First-principles data

Q: What does r²SCAN give for the (101) surface plane of tetragonal Co₂Fe₂Pd in I4/mmm (thickness t = 10.9 Å)?
A: The near-Fermi-level density of states (DOS, window half-width ≈ 0.2 eV) is 0.610 states/eV per atom, the spin polarization near the Fermi level is -58.96 % and the max. atomic spin moment m_s is 3.207 μ_B.

Task: estimate the GGA-PBEsol result for rhombohedral AuBiSn₂ in R3m.
Answer: near-Fermi-level density of states (DOS, window half-width ≈ 0.2 eV) 0.570 states/eV per atom and Fermi velocity averaged over the Fermi surface 8.344 10⁵ m/s

Task: estimate the HSE result for the (100) surface plane of monoclinic C₄TaV₅ in C2/m (thickness t = 18.4 Å).
Answer: near-Fermi-level density of states (DOS, window half-width ≈ 0.2 eV) 0.427 states/eV per atom

Q: What does GGA-PBEsol give for the (001) surface plane of tetragonal V₄W₃ in I4/mmm (thickness t = 10.6 Å)?
A: The near-Fermi-level density of states (DOS, window half-width ≈ 0.2 eV) is 1.358 states/eV per atom.